DFT results

## adsorbate-free Ru(0001), surface Ru atom (bonded to H and 9 Ru, and to C of the adsorbate; level with the adsorbate-free surface's top heavy atom) beside the adsorbed product of the step AlMe3 → AlMe2* + Me*, surface coverage 0.99 nm⁻²
r²SCAN+rVV10 results
remark: the product may have lower forms
d(Ru–H): 1.89 angstrom
length of the shortest ruthenium–ruthenium bond: 2.59 angstrom
upper end of the Ru–Ru bond-length range: 2.74 angstrom
r(Ru_surf–C_ads): 2.36 angstrom